DFT results

With the mean of r²SCAN and BEEF-vdW, we obtain for O2 on bare Pd_ML/Pt(111) a ΔE‡(O2 dissociation) of 0.00 eV, an adsorption energy of dissociatively adsorbed O2 of -2.24 eV and a surface work function φ prior to O2 adsorption of 5.22 eV.

Calculations on an O adlayer on a monolayer Mo film on the Pd(111) substrate with RPA (GPAW) yield an O adsorption energy at 1/4 ML coverage of -4.03 eV.

Calculations on an amorphous Ti0.50Si0.50 contact on Si (sample 18) with C in place of the Si atom at site 12 in the film (adjacent to 8 Ti and 1 Si) with r²SCAN yield a volume increase due to the dopant of -29.4 Å^3, a residual energy following removal of the dopant impurity of 0.00026 eV and an absolute residual ΔV after dopant removal of 0.14 Å^3.

With r²SCAN, we obtain for the Cl-doped W Σ3(111) grain boundary (interstitial site 1) a grain boundary expansion of 0.837 Å and a resistance-area product of 1.668 fΩ m².

With r²SCAN (VASP, four layers), we obtain for O* on the Rh monolayer of Rh/Os/Ru(0001) an O adsorption energy at 1/4 ML coverage of -1.96 eV and a ν⊥(O) at 1/4 ML of 498 1/cm.

With r²SCAN, we obtain for the Ru (10-14) GB containing a vacancy at its loose site a grain boundary expansion of 0.704 Å and a resistance-area product of 0.665 fΩ m².

Calculations on the P-doped a-Ti0.50(Si,Ge)0.50/Si0.5Ge0.5 contact stack (sample 10, dopant substituted for Ge at site 11 of the amorphous film, local environment of 6 Ti and 2 Si) with r²SCAN (our DFT code, on VASP's structure, k points: 4) yield an energy of segregation from the bulk of -1.39 eV and a change in electron Schottky barrier height of -0.026 eV.

Calculations on Ga hopping along Si²⁺-O-Si²⁺ at a thick Si(001)/SiO2 interface, model E (across 19: Si-O-Si 150°) with HSE06 (CP2K, on relaxed structures, arrangements: 3, mesh: 1, spin orbit: False) yield an energy of formation relative to the atom in the silicon crystal of 2.84 eV.

With HSE06 + spin-orbit coupling, we obtain for Ga for Si in plane 3 (site 3, with 4 Si as neighbours) at a contact of amorphous Ni0.50Si0.50 on Si, sample 4 an energy of segregation from the bulk of -0.36 eV and a change in electron Schottky barrier height of 0.431 eV.

Calculations on the aluminum dopant replacing germanium at site 3 of atomic plane 4 (coordinated by 2 Ge and 2 Si) at the interface between Si0.5Ge0.5 and amorphous Ti0.50(Si,Ge)0.50, sample 1 with HSE06 + spin-orbit coupling yield an energy of segregation from the bulk of -0.39 eV and a change in electron Schottky barrier height of 0.877 eV.

Calculations on a Σ13(134) grain boundary in Mo with r²SCAN (VASP, on a learned potential's structure, cutoff ev: 450, mesh ang: 45, semicore: True) yield a grain boundary energy per unit area of 1.97 J/m^2.

Calculations on Si migration along the Si⁰-Si³⁺-O path at the Si(110)/SiO2 interface (model A, entry 8, Si-Si bond length 2.34 Å, Si-O-Si bond angle 134°) with PET-MAD (a learned potential) yield a site energy difference (final site minus initial site) of -0.420 eV.

Calculations on sample 3 of the contact of amorphous Ni0.50Si0.50 on silicon with Si replaced by Sb at plane 3, site 1 (4 Si neighbours) with r²SCAN (VASP, relaxed) yield an energy of segregation from the bulk of -0.64 eV, a change in electron Schottky barrier height of -0.801 eV and a volume increase due to the dopant of 8.27 Å^3.

Calculations on O2 on an O-precovered Ru monolayer on Re(0001) (3/4 ML O) with HSE06 (our DFT code) yield a ΔE‡(O2 dissociation) of 0.80 eV, an adsorption energy of dissociatively adsorbed O2 of -3.33 eV and a surface work function φ prior to O2 adsorption of 6.65 eV.

With ωB97M-V (PySCF), we obtain for the HF reaction at H2Si in the hydrogen-capped cyclic Si4O4 cluster a ΔE of -0.391 eV.

With r²SCAN, we obtain for sample 5 of the contact of amorphous Ti0.50Si0.50 on silicon with Si replaced by B at plane 5, site 2 (4 Si neighbours) a volume increase due to the dopant of -10.8 Å^3, a residual energy following removal of the dopant impurity of 0.00020 eV and an absolute residual ΔV after dopant removal of 0.0056 Å^3.